At the transition-state theory on rev-vdW-DF2//r2SCAN+rVV10 level, the reaction O-H* + HfCl4 → O-HfCl3* + HCl at a full inhibitor layer of 3-hexyne (bound by hexyne + H* → C6H11*; 3.1 per nm²) on TiN(111) terminated by a full O overlayer where the next N plane would sit, with one H per three O (1.62 nm² cell, gas at 10 Pa) (remark: not checked against measurements; from a constrained structure, not a true saddle; the separated products may be too high; the true top may be higher; with estimated vibrations) shows a log10(r_net / s⁻¹) per site at 150 °C, competing reactions neglected of -17.8, a log10(r_net / s⁻¹) per site at 250 °C, competing reactions neglected of -14.7 and a log10(r_net / s⁻¹) per site at 350 °C, competing reactions neglected of -12.6. According to transition-state theory on rev-vdW-DF2//r2SCAN+rVV10, the reaction HfI4 → HfI4* (between the inhibitors) at a full inhibitor layer of (dimethylamino)trimethylsilane (bound by SiMe3(NMe2) + H* → SiC3H9* + C2H7N; 2.5 per nm²), less one molecule per cell, on a-HfO2 slab with 6.7 surface OH per nm² (1.19 nm² cell, gas at 10 Pa) (remark: not checked against measurements; a higher saddle may lie on the way; a lower path may exist; from a constrained structure, not a true saddle; one patch of a glass that a learned potential made; the top may be a constrained point on the way into the layer; with estimated vibrations) has a log10(r_net / s⁻¹) per site at 250 °C, competing reactions neglected of 0.3 and a log10(r_net / s⁻¹) per site at 350 °C, competing reactions neglected of -1.2. At the transition-state theory on optB88-vdW//r2SCAN+rVV10 level, the reaction Ge-H* + MoOCl4 → Ge-Cl* + MoHOCl3 on H-passivated Ge(100)-2×1 with each dimer atom bonded to one H (1.28 nm² cell, gas at 10 Pa) (remark: r2SCAN+rVV10 missed its lab check on sticking probabilities; an electron probably moves on adsorption) shows a log10(r_net / s⁻¹) per site at 150 °C, competing reactions neglected of 2.5, a log10(r_net / s⁻¹) per site at 250 °C, competing reactions neglected of 2.2, a log10(r_net / s⁻¹) per site at 350 °C, competing reactions neglected of 1.9 and a log10(r_net / s⁻¹) per site at 450 °C, competing reactions neglected of 1.6. According to transition-state theory on rev-vdW-DF2//r2SCAN+rVV10, the reaction Mo(PhEt)2 → Mo(PhEt)* + PhEt (Mo(PhEt)2 = bis(ethylbenzene)molybdenum) on amorphous SiO2 with 4.1 OH per nm² (1.45 nm² cell, gas at 10 Pa) (remark: this method missed its lab check on sticking probabilities; a lower path may exist; from a constrained structure, not a true saddle; one patch of a glass that a learned potential made; the slab has a lower form; with estimated vibrations) has a log10(r_net / s⁻¹) per site at 150 °C, competing reactions neglected of -17.5. At the transition-state theory on rev-vdW-DF2//r2SCAN+rVV10 level, the reaction Ru(EtCp)2 → C14H17Ru* + H* (by C-H scission; Ru(EtCp)2 = bis(ethylcyclopentadienyl)ruthenium) at a full inhibitor layer of p-toluidine (bound by toluidine → C7H8N* + ½ H2; 4.0 per nm²) on clean Cu(111) surface (1.48 nm² cell, gas at 10 Pa) (remark: not checked against measurements; assumes that the H is carried off; with estimated vibrations) shows a log10(r_net / s⁻¹) per site at 150 °C, competing reactions neglected of -24.4, a log10(r_net / s⁻¹) per site at 250 °C, competing reactions neglected of -19.9 and a log10(r_net / s⁻¹) per site at 350 °C, competing reactions neglected of -16.7. At the transition-state theory on HSE06-D3(BJ)//r2SCAN+rVV10 level, the reaction OH* + EtOH → OEt* + H2O (EtOH = ethanol) on wurtzite-structure (B4) CoO(0001) with 5.7 bridging OH per nm², standing in for the native oxide of cobalt (1.40 nm² cell, gas at 10 Pa) (remark: r2SCAN+rVV10 missed its lab check on sticking probabilities; an upper limit; includes a rearrangement of the surface; no saddle was found) shows a log10(r_net / s⁻¹) per site at 150 °C, competing reactions neglected of 4.6, a log10(r_net / s⁻¹) per site at 250 °C, competing reactions neglected of 4.5, a log10(r_net / s⁻¹) per site at 350 °C, competing reactions neglected of 4.4 and a log10(r_net / s⁻¹) per site at 450 °C, competing reactions neglected of 4.4. According to transition-state theory on r2SCAN+rVV10, the reaction HfCp(NMe2)3 → Hf(C5H5)(NMe2)2* + NMe2* (HfCp(NMe2)3 = (cyclopentadienyl)tris(dimethylamido)hafnium) on Ru(0001), with a full layer of H in fcc hollows (1.01 nm² cell, gas at 10 Pa) (remark: this method missed its lab check on sticking probabilities; a lower, reacted state exists; an approximate top, which may be no true saddle; another reaction may be faster; crowded by its periodic images; the product can fall back, so it assumes a further step that takes 1 s; with estimated vibrations) has a log10(r_net / s⁻¹) per site at 350 °C, competing reactions neglected of -16.3 and a log10(r_net / s⁻¹) per site at 450 °C, competing reactions neglected of -16.5. According to transition-state theory on optB88-vdW//r2SCAN+rVV10, the reaction Al(iBu)3 → C12H26Al* + H* (by C-H scission; Al(iBu)3 = triisobutylaluminium) at a full inhibitor layer of butanethiol (bound by BuSH → C4H9S* + ½ H2; 5.9 per nm²) on clean Mo(110) surface (1.54 nm² cell, gas at 10 Pa) (remark: not checked against measurements; from a constrained structure, not a true saddle; the final products' energy is unknown; the inhibitors move aside, over an unknown barrier; with estimated vibrations) has a log10(r_net / s⁻¹) per site at 150 °C, competing reactions neglected of -35.9, a log10(r_net / s⁻¹) per site at 250 °C, competing reactions neglected of -29.8 and a log10(r_net / s⁻¹) per site at 350 °C, competing reactions neglected of -25.5. According to transition-state theory on HSE06-D3(BJ)//r2SCAN+rVV10, the reaction N-H* + Ru(C6H6)(chd) → N-Ru(C6H6)(chd·H)* (Ru(C6H6)(chd) = (benzene)(1,3-cyclohexadiene)ruthenium) on (0001) surface of β-Si3N4 with 6.0 OH and 6.0 NH groups per square nanometre (1.50 nm² cell, gas at 10 Pa) (remark: r2SCAN+rVV10 missed its lab check on sticking probabilities; a higher saddle may lie on the way; a lower path may exist; a spin crossing wasn't calculated; other bonds change too; the path runs on past a lower product; the product can fall back, so it assumes a further step that takes 1 s; the saddle may be that of another motion; the slab has a lower form; with estimated vibrations) has a log10(r_net / s⁻¹) per site at 150 °C, competing reactions neglected of -38.0, a log10(r_net / s⁻¹) per site at 250 °C, competing reactions neglected of -33.6, a log10(r_net / s⁻¹) per site at 350 °C, competing reactions neglected of -30.5 and a log10(r_net / s⁻¹) per site at 450 °C, competing reactions neglected of -28.3. At the transition-state theory on r2SCAN+rVV10 level, the reaction O-H* + Ru(PhEt)(Et-chd) → O-Ru(Et-chd)(PhEt·H)* (Ru(PhEt)(Et-chd) = (1-ethyl-1,4-cyclohexadiene)(ethylbenzene)ruthenium) on a-Si2N2O (NH2: 1.7 nm⁻², OH: 3.4 nm⁻², NH: 3.4 nm⁻²) (1.18 nm² cell, gas at 10 Pa) (remark: this method missed its lab check on sticking probabilities; a higher saddle may lie on the way; a lower path may exist; an unconfirmed saddle; crowded by its periodic images; from a constrained structure, not a true saddle; its edge-sharing tetrahedra may be unusually reactive; one patch of a glass that a learned potential made; the product can fall back, so it assumes a further step that takes 1 s; the slab has a lower form; with estimated vibrations) shows a log10(r_net / s⁻¹) per site at 150 °C, competing reactions neglected of -18.3, a log10(r_net / s⁻¹) per site at 250 °C, competing reactions neglected of -17.9, a log10(r_net / s⁻¹) per site at 350 °C, competing reactions neglected of -17.6 and a log10(r_net / s⁻¹) per site at 450 °C, competing reactions neglected of -17.4. At the transition-state theory on rev-vdW-DF2//r2SCAN+rVV10 level, the reaction [C4H9S]* + Hf(OtBu)4 → OtBu* + [C4H9S]Hf(OtBu)3 (Hf(OtBu)4 = tetrakis(tert-butoxo)hafnium) at a full inhibitor layer of butanethiol (bound by BuSH → C4H9S* + ½ H2; 6.1 per nm²) on clean W(110) surface (1.48 nm² cell, gas at 10 Pa) (remark: not checked against measurements; a surface atom is drawn up, over an unknown barrier; an inhibitor lifts off the surface, over an unknown barrier; from a constrained structure, not a true saddle; the final products' energy is unknown; with estimated vibrations) shows a log10(r_net / s⁻¹) per site at 150 °C, competing reactions neglected of -110.7, a log10(r_net / s⁻¹) per site at 250 °C, competing reactions neglected of -91.0 and a log10(r_net / s⁻¹) per site at 350 °C, competing reactions neglected of -77.5. At the transition-state theory on optB88-vdW//r2SCAN+rVV10 level, the reaction WF6 → WF5* + F* at a full inhibitor layer of bis(dimethylamino)dimethylsilane (bound by SiMe2(NMe2)2 + H* → SiC4H12N* + C2H7N; 1.8 per nm²) on a-Al2O3 slab with 7.2 surface OH per nm² (1.11 nm² cell, gas at 10 Pa) (remark: not checked against measurements; a product has no bond to the surface, and might desorb; a surface atom is drawn up, over an unknown barrier; from a constrained structure, not a true saddle; one patch of a glass that a learned potential made; other bonds change too; the slab has a lower form; the top may be a constrained point on the way into the layer; with estimated vibrations) shows a log10(r_net / s⁻¹) per site at 250 °C, competing reactions neglected of 0.6, a log10(r_net / s⁻¹) per site at 400 °C, competing reactions neglected of 0.2 and a log10(r_net / s⁻¹) per site at 550 °C, competing reactions neglected of -0.3. At the transition-state theory on rev-vdW-DF2//r2SCAN+rVV10 level, the reaction N-H* + Ru(dmbd)(CO)3 → N-Ru(CO)3(dmbd·H)* (Ru(dmbd)(CO)3 = tricarbonyl(2,3-dimethylbutadiene)ruthenium) on Si(100)-(2×1), with one NH2 and one H on each dimer, and every NH2 on the same side of the row (1.18 nm² cell, gas at 10 Pa) (remark: this method missed its lab check on sticking probabilities; a lower path may exist; the product can fall back, so it assumes a further step that takes 1 s; with estimated vibrations) shows a log10(r_net / s⁻¹) per site at 150 °C, competing reactions neglected of -22.2, a log10(r_net / s⁻¹) per site at 250 °C, competing reactions neglected of -20.7, a log10(r_net / s⁻¹) per site at 350 °C, competing reactions neglected of -19.8 and a log10(r_net / s⁻¹) per site at 450 °C, competing reactions neglected of -19.0. According to transition-state theory on r2SCAN+rVV10, the reaction [C4H9O3P]H* + MoCl5 → [C4H9O3P]MoCl4* + HCl at a full inhibitor layer of butylphosphonic acid (bound by BuPO3H2 → PC4H10O3* + ½ H2; 5.2 per nm²), less one molecule per cell, on bare TaN(100) (cubic, distorted) (1.54 nm² cell, gas at 10 Pa) (remark: not checked against measurements; a structure isn't fully relaxed; an upper limit; each molecule is taken to wait as the bound ion; from a constrained structure, not a true saddle; the adsorbed precursor is ionized, so this holds only at about one per cell; the final products' energy is unknown; the ideal slab's distortion is peculiar to this cell; the reference layer relaxed to a lower form; the true top may be higher; with estimated vibrations) has a log10(r_net / s⁻¹) per site at 250 °C, competing reactions neglected of -12.3, a log10(r_net / s⁻¹) per site at 400 °C, competing reactions neglected of -7.3 and a log10(r_net / s⁻¹) per site at 550 °C, competing reactions neglected of -4.1. According to transition-state theory on r2SCAN+rVV10, the reaction CoCp(CO)2 → Co(C5H5)(CO)* + CO* (CoCp(CO)2 = dicarbonyl(cyclopentadienyl)cobalt) at a full inhibitor layer of aniline (bound by aniline → C6H6N* + ½ H2; 2.0 per nm²) on clean Co(0001) surface (1.47 nm² cell, gas at 10 Pa) (remark: not checked against measurements; from a constrained structure, not a true saddle; the inhibitors move aside, over an unknown barrier; the top may be a constrained point on the way into the layer; with estimated vibrations) has a log10(r_net / s⁻¹) per site at 150 °C, competing reactions neglected of 2.8, a log10(r_net / s⁻¹) per site at 250 °C, competing reactions neglected of 2.1 and a log10(r_net / s⁻¹) per site at 350 °C, competing reactions neglected of 1.6. According to transition-state theory on optB88-vdW//r2SCAN+rVV10, the reaction C4H12NOSi* + H* → C4H13NOSi at a full inhibitor layer of bis(dimethylamino)dimethylsilane (bound by SiMe2(NMe2)2 + H* → SiC4H12N* + C2H7N; 1.9 per nm²) on OH-terminated disordered RuO2 layer on Ru(0001) at 3.8 OH/nm², modelling native ruthenium oxide (1.57 nm² cell) (remark: r2SCAN+rVV10 missed its lab check on layers' densities and losses; its electronic state is in doubt; one patch of a glass that a learned potential made; the loss may only thin the layer) has a log10(r_net / s⁻¹) per site at 150 °C, competing reactions neglected of -4.0, a log10(r_net / s⁻¹) per site at 250 °C, competing reactions neglected of 0.6, a log10(r_net / s⁻¹) per site at 350 °C, competing reactions neglected of 3.7 and a log10(r_net / s⁻¹) per site at 450 °C, competing reactions neglected of 5.9.